Within DFT (r2SCAN), Au₂AgSn [Pmmn, #59] is found to have an Au 5d contribution to N(EF) in states per eV per Au atom of 0.072, an Ag 4d contribution to N(EF) in states per eV per Ag atom of 0.044, a Sn 5s contribution to N(EF) in states per eV per Sn atom of 0.10 and a Sn 5p contribution to N(EF) in states per eV per Sn atom of 0.40.
Within DFT (r2SCAN), Zr₄RuRh₃ [I4/mmm, #139] is found to have a Zr 4d contribution to N(EF) in states per eV per Zr atom of 0.76, a Ru 4d contribution to N(EF) in states per eV per Ru atom of 0.47 and a Rh 4d contribution to N(EF) in states per eV per Rh atom of 0.69.
La₂PbSe [I4₁/amd, #141] was studied in r2SCAN+rVV10, where its La 5d contribution to N(EF) in states per eV per La atom equals 0.20, its La 4f contribution to N(EF) in states per eV per La atom equals 0.046, its Pb 6s contribution to N(EF) in states per eV per Pb atom equals 0.001, its Pb 6p contribution to N(EF) in states per eV per Pb atom equals 0.28 and its Se 4p contribution to N(EF) in states per eV per Se atom equals 0.028.
Pt₇SnSb₂ [I4/mmm, #139] was studied in DFT (r2SCAN), where its Pt 5d contribution to N(EF) in states per eV per Pt atom equals 0.16, its Sn 5s contribution to N(EF) in states per eV per Sn atom equals 0.040, its Sn 5p contribution to N(EF) in states per eV per Sn atom equals 0.19, its Sb 5s contribution to N(EF) in states per eV per Sb atom equals 0.028 and its Sb 5p contribution to N(EF) in states per eV per Sb atom equals 0.19.
YSc₂Cu₄Si₄ [Immm, #71] was studied in DFT (r2SCAN), where its Y 4d contribution to N(EF) in states per eV per Y atom equals 0.42, its Sc 3d contribution to N(EF) in states per eV per Sc atom equals 0.35, its Cu 3d contribution to N(EF) in states per eV per Cu atom equals 0.079 and its Si 3p contribution to N(EF) in states per eV per Si atom equals 0.16.
Within DFT (r2SCAN), Mn₂Co₂GeSi [Pmc2₁, #26] is found to have a Mn 3d contribution to N(EF) in states per eV per Mn atom of 0.11, a Co 3d contribution to N(EF) in states per eV per Co atom of 0.16, a Ge 4s contribution to N(EF) in states per eV per Ge atom of 0.018, a Ge 4p contribution to N(EF) in states per eV per Ge atom of 0.12 and a Si 3p contribution to N(EF) in states per eV per Si atom of 0.13.
BaRhAs₂ [Fmm2, #42] was studied in DFT (r2SCAN), where its Ba 5d contribution to N(EF) in states per eV per Ba atom equals 0.42, its Rh 4d contribution to N(EF) in states per eV per Rh atom equals 0.93, its As 4s contribution to N(EF) in states per eV per As atom equals 0.017 and its As 4p contribution to N(EF) in states per eV per As atom equals 0.33.
Gd5In3O [I4/mcm] was studied in DFT (r2SCAN), where its Gd 5d contribution to N(EF) in states per eV per Gd atom equals 0.68, its Gd 4f contribution to N(EF) in states per eV per Gd atom equals 0.024, its In 5s contribution to N(EF) in states per eV per In atom equals 0.018, its In 5p contribution to N(EF) in states per eV per In atom equals 0.52 and its O 2p contribution to N(EF) in states per eV per O atom equals 0.020.
Within DFT (r2SCAN), Gd₂B₅ [P2₁/c, #14] is found to have a Gd 5d contribution to N(EF) in states per eV per Gd atom of 0.33, a Gd 4f contribution to N(EF) in states per eV per Gd atom of 0.021 and a B 2p contribution to N(EF) in states per eV per B atom of 0.067.
Within DFT (r2SCAN), ZrCr₂CP [Cmcm, #63] is found to have a Zr 4d contribution to N(EF) in states per eV per Zr atom of 0.46, a Cr 3d contribution to N(EF) in states per eV per Cr atom of 0.68, a C 2p contribution to N(EF) in states per eV per C atom of 0.061 and a P 3p contribution to N(EF) in states per eV per P atom of 0.068.
Within DFT (r2SCAN), Pd7AgSe2 [I4/mmm] is found to have a Pd 4d contribution to N(EF) in states per eV per Pd atom of 0.60, an Ag 4d contribution to N(EF) in states per eV per Ag atom of 0.10 and a Se 4p contribution to N(EF) in states per eV per Se atom of 0.75.
Within DFT (r2SCAN), Mg₁₇Zn₁₁Al [Cm, #8] is found to have a Zn 3d contribution to N(EF) in states per eV per Zn atom of 0.007 and an Al 3p contribution to N(EF) in states per eV per Al atom of 0.54.
Within DFT (r2SCAN), Ba₂CuAgAu₆ [C2/m, #12] is found to have a Ba 5d contribution to N(EF) in states per eV per Ba atom of 0.41, a Cu 3d contribution to N(EF) in states per eV per Cu atom of 0.095, an Ag 4d contribution to N(EF) in states per eV per Ag atom of 0.038 and an Au 5d contribution to N(EF) in states per eV per Au atom of 0.060.
Within r2SCAN+U, PrMnO3 [Pnma] is found to have a Pr 5d contribution to N(EF) in states per eV per Pr atom of 0.002, a Mn 3d contribution to N(EF) in states per eV per Mn atom of 0.079 and an O 2p contribution to N(EF) in states per eV per O atom of 0.025.
Within DFT (r2SCAN), NiSnGe [Pnma, #62] is found to have a Ni 3d contribution to N(EF) in states per eV per Ni atom of 0.42, a Sn 5s contribution to N(EF) in states per eV per Sn atom of 0.080, a Sn 5p contribution to N(EF) in states per eV per Sn atom of 0.22, a Ge 4s contribution to N(EF) in states per eV per Ge atom of 0.11 and a Ge 4p contribution to N(EF) in states per eV per Ge atom of 0.23.
LaCeY₂N₄ [P2/m, #10] was studied in DFT (r2SCAN), where its La 5d contribution to N(EF) in states per eV per La atom equals 0.20, its La 4f contribution to N(EF) in states per eV per La atom equals 0.029, its Ce 5d contribution to N(EF) in states per eV per Ce atom equals 0.18, its Ce 4f contribution to N(EF) in states per eV per Ce atom equals 2.30, its Y 4d contribution to N(EF) in states per eV per Y atom equals 0.15 and its N 2p contribution to N(EF) in states per eV per N atom equals 0.036.